Calculated properties

compound; space group; case; method; remark; surface energy [J/m²]
La2SbTe3 (100); P4/nmm, #129; 8.8 Å film; r2SCAN meta-GGA; -; 0.61
MgBe2N2; P-3m1; (10-11) surface, 6.8 Å film; MACE-MPA-0 (machine-learned potential); -; 1.39
IrZn2Ge (0001); P63/mmc, #194; 8.2 Å film; HISS; doubtful: it includes the strain energy of another functional's geometry; 1.19
MoCoGe (001); Pnma, #62; 10.4 Å film; HSE06 hybrid DFT; doubtful: it includes the strain energy of another functional's geometry; 2.48
FeB4; Pnnm; (010) surface, 7.9 Å film; MACE-MPA-0 (machine-learned potential); -; 3.09
SrPdP (11-20); P63/mmc, #194; 10.2 Å film; DFT (PBEsol); -; 1.18
Au3Ag6In2; C2/m; (001) surface, 10.1 Å film; HSE12s; doubtful: it includes the strain energy of another functional's geometry; 0.83
TiNb2Ru3 (10-10); P-3m1, #164; 15.2 Å film; DFT (PBEsol); doubtful: the cells may differ in a second way, such as a distortion that only some of them made, so their differences needn't come from the stated change; 2.50
Pt5PdGe2Si (010); Amm2, #38; 22.8 Å film; PET-OMAD-S (machine-learned potential); -; 1.44
Ni3AgSn3 (010); Cm, #8; 10.2 Å film; HSE06 hybrid DFT; doubtful: it includes the strain energy of another functional's geometry; 1.08
Sc2CoSi2 (010); C2/m, #12; 7.8 Å film; DFT-LDA; doubtful: it includes the strain energy of another functional's geometry; 2.39
NpSb; Fm-3m; (001) surface, 9.2 Å film; PBEsol+D3(BJ)-ATM; doubtful: it includes the strain energy of another functional's geometry; 1.32
Cs2AuCdO (010); P21/m, #11; 4.9 Å film; r2SCAN meta-GGA; -; 0.24
Sc2HfRu3; P4/mmm; (101) surface, 9.1 Å film; HSE06 hybrid DFT; doubtful: it includes the strain energy of another functional's geometry; 2.50
Rh3Si (101); I4/mcm, #140; 6.5 Å film; HSEsol; doubtful: it includes the strain energy of another functional's geometry; 2.35
ScAu8Ga2 (100); P-1, #2; 9.9 Å film; DFT (PBEsol); -; 1.08
HfTa2NbN4 (11-20); P3m1, #156; 4.5 Å film; DFT (PBEsol); -; 2.74
In4PAs3; R-3m; (11-20) surface, 4.0 Å film; HSE06 hybrid DFT; doubtful: it includes the strain energy of another functional's geometry; 0.40
TiNb2Ga4 (101); I4/mmm, #139; 8.4 Å film; MACE-MPA-0 (machine-learned potential); -; 1.23
Ti2MoSb (110); P4/mmm, #123; 9.6 Å film; r2SCAN meta-GGA; -; 1.33
Cd4SSe2Te (100); I-42m, #121; 12.2 Å film; HSE06 hybrid DFT; doubtful: the cell's symmetry or starting geometry may have kept it from a lower structure; 0.67
Sn2HgBi2; P-1; (100) surface, 17.6 Å film; HSE06 hybrid DFT; doubtful: it includes the strain energy of another functional's geometry; 0.36
Ba2SrWO6 (010); C2/m, #12; 6.0 Å film; WC; doubtful: it includes the strain energy of another functional's geometry; 0.83
Sc6Sn2O (0001); P-3m1, #164; 5.1 Å film; r2SCAN meta-GGA; -; 1.27